| Formula | Symmetry | System | Theory | Remark | Eigenvalue of the ¹³⁹La hyperfine interaction tensor with the smallest absolute value [MHz] | Lanthanum-139 principal hyperfine constant A_2 (second largest in magnitude) [MHz] | Eigenvalue of the ¹³⁹La hyperfine interaction tensor with the largest absolute value [MHz] |
|---|---|---|---|---|---|---|---|
| hexagonal La2O3 | P-3m1 | Al on La's site next to a vacancy of O, charge -1, spin 1/2, on the O site with 4 La at a mean 2.39 Å, about Cs symmetry, nucleus: La with 7 O at 2.33 to 2.73 Å, 3.85 Å from the atom with the most spin, mean of 2 alike | hybrid DFT (HSE06) | hardly checked against measurements for such a metal; the orbital term is left out, and may be large; the isotropic part lacks core polarization | 15.2 | 16.3 | 16.4 |